Crystal & Space group & System & Functional & Remark & Result \\
\hline
BaGaAlTe4 & P4/nbm & - & HSE06 & - & calculated direct band gap 1.58 eV \\
GaTa2C MAX phase & P63/mmc, hexagonal & He in an interstitial position (He(i)) & r2SCAN & - & He binding energy (one added atom) -3.52 eV; effective volume of one added helium atom 7.5 Å3; Δμ_tot of the cell upon incorporation of a single He atom 0.00 Bohr magnetons \\
Gd5Si2BO13 & Pm & - & r2SCAN & the magnetic order is undecided & site magnetic moment (max.) 6.88 Bohr magnetons; saturation magnetisation μ_0M_s 0.32 T; min(E_non-FM) − E_FM -1 meV per magnetic atom \\
ilmenite-type ZnSnO3 & R-3 & - & an optimally tuned hybrid (PBE-based, with a spin-orbit correction) & - & calculated difference between the minimum direct gap and the fundamental gap with the optimally tuned hybrid functional 0.07 eV \\